Calculated properties

With SevenNet-l3i5 (machine-learned potential), we obtain for monoclinic Sn₂Si₃C₄Ge (Cm, #8) a ΔHf of 0.40 eV atom⁻¹. Calculations on rhombohedral Mg₃Zn₄O₇ (magnesium zinc oxide) (R3m, #160) (R3m ordered phase, 43% dissimilar pairs) with PBEsol (remark: doubtful: it includes the strain energy of another functional's geometry) yield a ΔHf of -1.90 eV atom⁻¹. With PET-OMAD-S (machine-learned potential), we obtain for rhombohedral AlB₂P₃ (R32, #155) a ΔHf of 0.14 eV atom⁻¹. Calculations on Pb2SnSe3 (Cmmm) with r2SCAN (remark: doubtful: it includes the strain energy of another functional's geometry) yield a ΔHf of -0.57 eV atom⁻¹. With revPBE, we obtain for orthorhombic HfZrNbN₃ (hafnium zirconium niobium nitride) (Imm2, #44) a ΔHf of -1.54 eV atom⁻¹. Calculations on cubic barium titanate with PBEsol (remark: doubtful: it includes the strain energy of another functional's geometry) yield a ΔHf of -3.18 eV atom⁻¹. In experiments on BaTiO3 (P4mm), the formation enthalpy is -1659.8 kJ/mol (298 K). With PET-OMat-S (machine-learned potential), we obtain for Fe2Co2PtNi7 (Pmm2) a ΔHf of -0.07 eV atom⁻¹. With r2SCAN, we obtain for VCo2Si6 (P-3m1) a ΔHf of -0.29 eV atom⁻¹.